Crystal & Space group & System & Theory & Remark & Result \\
\hline
ZnTi₃N₂ & P6₃/mmc, no. 194 & (101̄0) surface & r²SCAN & on (10−10), O next to Ti, H to Ti and Zn & dissociation barrier of adsorbed H₂O (r2SCAN) 0.23 eV; r2SCAN energy of H₂O fragments coadsorbed on neighboring sites -1.75 eV; transition-state (TS) energy for H₂O splitting at the r2SCAN level -0.665 eV \\
U₂NiC₃ & Pnma, no. 62 & - & r²SCAN & - & ρ 12.52 g cm⁻³; signed distance to the hull of all other phases (positive above) 6 meV per atom; energy of cohesion 6.66 eV/atom; density of states at the Fermi energy 0.24 per eV per atom \\
CaRh₃B₂ & P6/mmm, no. 191 & (202̄1) surface & the study of adsorption in HSE06 (starting from r2SCAN's structures) & - & E_ads of CO (HSE06) -1.978 eV \\
Sc4PS3 & I4/mmm & - & r²SCAN & - & formation energy from the elements -2.05 eV/atom \\
Ra₄SrHf₅O₁₅ & R3̄m, no. 166 & - & r²SCAN & - & ρ 9.53 g cm⁻³; signed distance to the hull of all other phases (positive above) 11 meV per atom; energy of cohesion 6.86 eV/atom \\
CaRh₃P₂ & C2/m, no. 12 & - & r²SCAN & - & G-modulus 73 GPa; Young's modulus 191 GPa \\
Zr2Ni3Ga5 & Ibam & elements: metals & r²SCAN & - & formation energy E_f of the most favorable swap defect between two different elements 0.87 eV \\
Ti11IrB24 & R-3m & (01-12) surface & r²SCAN & - & γ_surf 3.38 J/m² \\